Computed values

At the rev-vdW-DF2 level, Si(nPr)Cl3 adsorbed on Ru(0001), with a quarter layer of O in hcp hollows (2×2) (coverage 0.99 per nm², intact) (remark: at best metastable, as a reacted form is lower in r2SCAN+rVV10) shows a shortest Cl_ads–Ru_surf bond distance of 2.62 Å. At the r²SCAN+rVV10 level, SiMeCl3 adsorbed on bare RuAl(110) (molecular adsorption, coverage 1.00 nm⁻²) (remark: at best metastable, as a reacted form is lower in r2SCAN+rVV10) shows a shortest Cl_ads–Ru_surf bond distance of 2.61 Å, a largest change in d(Si–Cl) from the free to the adsorbed molecule of 0.027 Å, a largest change in d(Si–C) from the free to the adsorbed molecule of -0.006 Å and a largest change in d(C–H) from the free to the adsorbed molecule of 0.004 Å. At the r²SCAN+rVV10 level, adsorbed SiCl(CH3)3 on the bare (110) facet of RuO2 (molecular adsorption, coverage 0.85 nm⁻²) (remark: the slab's magnetism is unchecked; the slab's magnetism is probably much exaggerated; at best metastable, as a reacted form is lower in r2SCAN+rVV10) shows a shortest Cl_ads–Ru_surf bond distance of 2.54 Å, a largest change in d(Si–Cl) from the free to the adsorbed molecule of 0.054 Å, a largest change in d(C–H) from the free to the adsorbed molecule of 0.013 Å and a largest change in d(Si–C) from the free to the adsorbed molecule of -0.013 Å.